Calculated properties

At the r2SCAN+rVV10 level, SiMe(OMe)3 adsorbed on α-cristobalite SiO2(101) with 4.9 single silanols per nm² (coverage 0.61 per nm², intact) shows a deformation energy of the substrate of 0.32 eV, an adsorbate distortion energy of 0.21 eV, an adsorbate-surface interaction energy E_int at the adsorbed geometry of -1.63 eV and a ΔE_c,nl on adsorption (nonlocal dispersion term) of -0.39 eV.